DFT results

Task: estimate the DFT (r2SCAN) result for the B2C2Pr(112) surface [#127].
Answer: vacuum work function 2.38 eV

Task: estimate the the Boltzmann equation for a metal (r²SCAN, scaled by Ziman's formula, with PBEsol's spin-orbit correction) result for Ag2H2Pt [#63] (spin-orbit: if heavy).
Answer: phonon contribution to the resistivity at 77 K from Ziman's formula with the r2SCAN functional and any spin-orbit coupling (SOC) correction 1.17 μΩ-cm

Q: What does DFT (r2SCAN) give for Ge2Os2Y [#139]?
A: The ΔE_f is -0.43 eV per atom.

Task: estimate the DFT (r2SCAN) result for the AlNb6Pt(221) surface [#200].
Answer: surface energy σ 2.38 J/m²

Q: What does DFT (r2SCAN) give for the B2Cs2KO6Sc(201) surface [#4]?
A: The surface energy σ is 0.42 J/m².

Q: What does DFT (r2SCAN) give for La2NiOs3 [#166]?
A: The ΔE_f is -0.16 eV per atom.

Q: What does DFT (r2SCAN) give for GaGeO6SiTl [#88] (temperature: 300)?
A: The lattice contribution to the thermal conductivity at room temperature, maximized over direction (Boltzmann equation, r2SCAN functional) is 0.79 W/mK, the directionally averaged lattice thermal conductivity κ_l at room temperature for a monoisotopic composition (Peierls–Boltzmann equation, r2SCAN) is 0.74 W/mK, the τ_4ph⁻¹/τ_tot⁻¹ for heat-carrying modes (r2SCAN-BTE, T = 300 K) is 28.9 %, the phonon MFP at 50% of cumulative κ_L at room temperature from the Boltzmann transport equation with r2SCAN is 0.8 nm, the lattice thermal conductivity κ_a at room temperature from r2SCAN BTE calculations is 0.71 W/mK and the lattice contribution to the thermal conductivity along b at room temperature (Boltzmann transport, r2SCAN meta-GGA) is 0.71 W/mK.

Q: What does DFT (r2SCAN) give for LaNb4O6 [#123]?
A: The theoretical density is 7.20 g/cm3, the energy above the convex hull of competing phases is 81 meV/atom, the cohesive energy is 6.89 eV per atom and the DOS at E_F is 0.38 per eV per atom.